Calculated properties

Co-on-W substitution at the tetragonal-WSi$_{2}$(110)/3C-SiC(111) coincidence interface, Si-terminated on the SiC side (areal solute density 1/0.71 nm⁻², commensurate 4:9 surface cells, θ = 0.2°, ε(SiC) = -1.7%, -2.5%) was studied in RPBE (remark: not checked against measurements; an idealized interface, with no sites tried inside the SiC), where its segregation energy from a substitutional site in bulk WSi2 (negative if bound) (most stable site) equals -1.68 eV.
Within r²SCAN, Mo on the Si site at the (114)[1$\bar{1}$0] symmetric tilt grain boundary in C11b WSi$_{2}$ (Si substitutional site, 1.7 Å off the boundary plane, 1 solute/0.82 nm²) (remark: not checked against measurements) is found to have a segregation energy from a substitutional site in bulk WSi2 (negative if bound) of -1.87 eV.
Within r²SCAN, C substituting for Si at the coincidence interface of tetragonal WSi2(110) with Ta-terminated WC-type TaN(0001) (substituting on the most compressed Si site, one solute atom per 0.71 nm², matched at 4:9 surface cells, rotated by 0.2°, TaN strained by 3.1% and 2.3%) (remark: not checked against measurements; an idealized interface, with no sites tried inside the TaN) is found to have a segregation energy from a substitutional site in bulk WSi2 (negative if bound) of -0.39 eV.